{"formula": "4H-carborundum", "case": "complex formed by fluorine at an interstitial site and a silicon vacancy defect, at the h site of the Si sublattice in 4H, -1 charge state, total spin 1, near-Cs symmetry", "xc": "HSE06", "remark": "such values missed their lab check; not corrected for spin contamination; values under 150 MHz may be the supercell's", "axial ZFS DSS from the spin-spin interaction alone [MHz]": 1898, "magnitude of the spin-spin contribution to the fine-structure parameter E [MHz]": 148}
{"formula": "elemental silicon", "case": "gallium-vacancy complex, charge q = -1, electron spin 1, symmetry ≈ C_3v", "xc": "HSE06", "remark": "such values missed their lab check; not corrected for spin contamination", "axial ZFS DSS from the spin-spin interaction alone [MHz]": 787, "magnitude of the spin-spin contribution to the fine-structure parameter E [MHz]": 0.00}